Task: estimate the RPBE-D3//r2SCAN+rVV10 result for CF(ads) on a-HfO2, OH site density 6.7 /nm² (non-dissociative adsorption, θ = 0.84 nm⁻²) (remark: not checked against measurements; one small patch, and a learned potential made the glass; at best metastable, as a reacted form is lower in r2SCAN+rVV10; a bond of the surface opens).
Answer: adsorption energy (negative if bound) -2.17 eV

Q: What does LAK on r2SCAN geometries give for an O atom (bonded to 1 In, 2 Ga and 1 Zn; 2.57 Å from the defect) at an O vacancy holding one H (charge +1; as H on metal; the missing O was bonded to 3 In and 1 Zn; nearest metals In at 2.1 Å, In at 2.1 Å, In at 2.5 Å, Zn at 2.7 Å and Ga at 3.1 Å) in amorphous InGaZnO4 (cooled at 3 K/ps) (remark: such values missed their lab check; a learned potential made the glass)?
A: The quadrupole coupling C_Q of ¹⁷O is 2.02 MHz.